DFT results

At the DFT-PBEsol level, Mn$_\text{Co}$ in beta-cobalt (dopant: Mn, 3.7%) shows a lattice constant a of 3.476 Å, a mean distance from the doped site to its 12 nearest neighbours of 2.486 Å and a change in volume per atom of 0.433 %.
At the DFT-PBEsol level, C$_\text{N}$ in trigonal AlGaNAs (P3m1, #156) (dopant: C, 25%) shows a lattice constant a of 3.505 Å, a lattice constant c of 6.135 Å, a mean distance from the doped site to its 4 nearest neighbours of 2.019 Å and a change in volume per atom of -0.941 %.
According to DFT-PBEsol, orthorhombic Ga$_3$InP$_2$As$_2$ (Pmm2, #25) (subjected to +1% equibiaxial strain parallel to (001), a {001} plane of the underlying tetragonal lattice) has a lattice constant a of 4.026 Å, a lattice constant b of 4.038 Å and a lattice constant c of 11.24 Å.
According to PBE+D3(BJ), As substituting for S (next to 3 Zr) in ZrMoS4 (P-6m2) (6.25% As) has a lattice constant a of 3.315 Å, a lattice constant c of 12.17 Å, a mean distance from the doped site to its 3 nearest neighbours of 2.771 Å and a change in volume per atom of -0.031 %.
At the DFT (LDA) level, tetragonal NaBiS$_2$ (sodium bismuth sulfide) (I4$_1$/amd, #141) shows a lattice constant a of 5.576 Å, a lattice constant c of 11.44 Å, a density of 5.530 g/cm³, a mean distance to the nearest neighbour of 2.783 Å and a mean distance from S to its 6 nearest neighbours of 2.813 Å.
At the DFT-r2SCAN level, Co$_\text{Rh}$ (next to 6 Al and 3 Th) in trigonal AlRhTh (P31m, #157) (1 out of 9) shows a lattice constant a of 7.152 Å, a lattice constant c of 4.137 Å, a mean distance from the doped site to its 9 nearest neighbours of 2.711 Å and a change in volume per atom of -0.790 %.
According to PBE+D3(BJ), trigonal BiSbTe$_2$ (P3m1, #156) has a lattice constant a of 4.360 Å and a lattice constant c of 23.55 Å.
According to DFT-r2SCAN, triclinic Co$_3$Rh$_2$Pt (P1, #1) has a lattice constant a of 2.677 Å, a lattice constant b of 4.949 Å, a lattice constant c of 6.262 Å, a density of 12.46 g/cm³, a mean distance to the nearest neighbour of 2.540 Å and a mean distance from Pt to its 12 nearest neighbours of 2.639 Å.